DFT results

Calculations on nickel adatom on a free-standing trigonal-prismatic (2H) WTe₂ monolayer with r2SCAN+rVV10 yield a most stable charge with Fermi level in mid gap of 0.00 e. Calculations on F on S's site in free-standing monolayer SnS (puckered) with dielectric-dependent range-separated hybrid r2SCAN yield a most stable charge with Fermi level in mid gap of 1 e, a highest stable charge of 1 e and a lowest stable charge of -1 e. With dielectric-dependent range-separated hybrid r2SCAN, we obtain for Ta on W's site in free-standing monolayer WS2 (2H) under 2% biaxial compression a most stable charge with Fermi level in mid gap of -1 e, a highest stable charge of 0.00 e and a lowest stable charge of -1 e. With HSE, we obtain for a single Mo-for-W substitution in a freestanding 2H-WSe₂ monolayer strained in plane to ε_xx = ε_yy = +2% a most stable charge with Fermi level in mid gap of 0.00 e and an only stable charge of 0.00 e. Calculations on an adatom of Cl on the S face of free-standing Janus 2H-WSSe monolayer with HSE yield a most stable charge with Fermi level in mid gap of 0.00 e, a highest stable charge of 1 e and a lowest stable charge of -1 e. Calculations on isolated Ag adatom on an unsupported InSe monolayer with dielectric-dependent range-separated hybrid r2SCAN yield a most stable charge with Fermi level in mid gap of 1 e, a highest stable charge of 1 e and a lowest stable charge of -1 e.